Computed values

crystal & system & method & remark & result \\
\hline
pristine TiN(100) & reaction MoO2(acac)2 → C10H13MoO6* + H* (by C-H scission, on the surface's metal atoms; MoO2(acac)2 = bis(acetylacetonato)dioxomolybdenum) at a full inhibitor layer of butanethiol (bound by BuSH → C4H9S* + ½ H2; 5.6 per nm²), 1.78 nm² of surface per supercell & rev-vdW-DF2//r2SCAN+rVV10 & not checked against measurements; from a constrained structure, not a true saddle; the reference layer relaxed to a lower form & transition-state energy (relative to the separated reactants) 3.83 eV; shift of the transition-state energy by the inhibitor (inhibited less uninhibited surface, each at its best site) 7.22 eV \\
bare W(110) & reaction WOCl4 → WOCl3* + Cl* at a full inhibitor layer of aniline (bound by aniline → C6H6N* + ½ H2; 2.7 per nm²), less one molecule per cell,, 1.48 nm² cell & r2SCAN+rVV10 & not checked against measurements; an unconfirmed saddle & transition-state energy (relative to the separated reactants) -5.01 eV; activation barrier (from the adsorbed state) 0.05 eV \\
bare (111) face of copper & reaction [CH3O3S]* + Ru(tmm)(CO)3 → [CH3O3S]Ru(tmm)(CO)2* + CO (Ru(tmm)(CO)3 = tricarbonyl(trimethylenemethane)ruthenium) at a full inhibitor layer of methanesulfonic acid (bound by MeSO3H → CH3SO3* + ½ H2; 5.4 per nm²), 10 Pa gas pressure, 1.48 nm² cell & transition-state theory on optB88-vdW//r2SCAN+rVV10 & not checked against measurements; an unconfirmed saddle; the reference layer relaxed to a lower form; with estimated vibrations & log10 of the rate constant of the reaction from the adsorbed state in s⁻¹ (250 °C) -4.7; log10 of the reaction probability per collision (250 °C) -17.6 \\
disordered RuO2 layer on Ru(0001), with 3.8 OH per nm² (a model of ruthenium's native oxide), carrying the product of O-H* + RuO4 → O-RuO3(OH)* & reaction RuO3(OH)* + H2 → (RuO3(OH)·H2)* (with its H-H bond parted), 10 Pa gas pressure, 1.57 nm² cell & transition-state theory on optB88-vdW//r2SCAN+rVV10 & not checked against measurements; its electronic state is in doubt; one patch of a glass that a learned potential made; the reference surface relaxed to a lower form; the surface rearranged as it relaxed & log10 of the net rate per site in s⁻¹, ignoring competing reactions (150 °C) -8.7; log10 of the net rate per site in s⁻¹, ignoring competing reactions (250 °C) -6.6; log10 of the net rate per site in s⁻¹, ignoring competing reactions (350 °C) -5.1; log10 of the net rate per site in s⁻¹, ignoring competing reactions (450 °C) -4.1 \\
methylated amorphous SiO2 (a model of SiOCH), with 2.8 Si-CH3 and 1.4 OH per nm², carrying the product of O-H* + Mo(MeCp)(CO)2(NO) → O-Mo(CO)2(NO)* + MeCpH & reaction Mo(CO)2(NO)* + H2 → MoH(CO)2(NO)* + H* (with that H on an atom that held the fragment), 1.45 nm² cell & rev-vdW-DF2//r2SCAN+rVV10 & not checked against measurements; one patch of a glass that a learned potential made; the slab may have a lower form & activation barrier (from the adsorbed state) 0.94 eV; transition-state energy (relative to the separated reactants) 0.93 eV; reaction energy (from the separated reactants to the adsorbed products) 0.79 eV \\
monoclinic HfO₂(1̄11) hydroxylated to 2.3 OH/nm² at terminal sites and 2.3 OH/nm² at bridging sites & reaction OH* + BuSH → SBu* + H2O (BuSH = butanethiol), 10 Pa gas pressure, 1.31 nm² cell & transition-state theory on ωB97M-V//r2SCAN+rVV10 & r2SCAN+rVV10 missed its lab check on sticking probabilities; a lower path may exist; with estimated vibrations & log10 of the rate constant of the reaction from the adsorbed state in s⁻¹ (250 °C) 8.5 \\
amorphous Si₃N₄ film surface with NH₂ and NH site densities of 4.3 and 4.3 nm⁻², respectively & (cyclopentadienyl)tris(dimethylamido)hafnium adsorbed on a full inhibitor layer of octylphosphonic acid (bound by OctPO3H2 + NH2* → PC8H18O3* + NH3; 4.3 per nm²), 1.16 nm² of surface per supercell & optB88-vdW//r2SCAN+rVV10 & not checked against measurements; one patch of a glass that a learned potential made; the slab has a lower form & molecular adsorption energy (negative if bound) -0.89 eV \\
bare (0001) face of ruthenium & reaction [C6H6N]* + Al(iBu)3 → iBu* + [C6H6N]Al(iBu)2* (Al(iBu)3 = triisobutylaluminium) at a full inhibitor layer of aniline (bound by aniline → C6H6N* + ½ H2; 1.9 per nm²), 1.57 nm² of surface per supercell & rev-vdW-DF2//r2SCAN+rVV10 & not checked against measurements & reaction energy (from the separated reactants to the adsorbed products) -1.10 eV \\
amorphous Al₂O₃ surface bearing 7.2 OH groups per nm² & reaction [C5H7O2]* + MoCl5 → Cl* + [C5H7O2]MoCl4* at a full inhibitor layer of acetylacetone (enol) (bound by Hacac + OH* → C5H7O2* + H2O; 3.6 per nm²), less one molecule per cell,, 10 Pa gas pressure, 1.11 nm² cell & transition-state theory on optB88-vdW//r2SCAN+rVV10 & not checked against measurements; an unconfirmed saddle; one patch of a glass that a learned potential made; the slab has a lower form; with estimated vibrations & log10 of the rate constant of the reaction from the adsorbed state in s⁻¹ (400 °C) 0.6 \\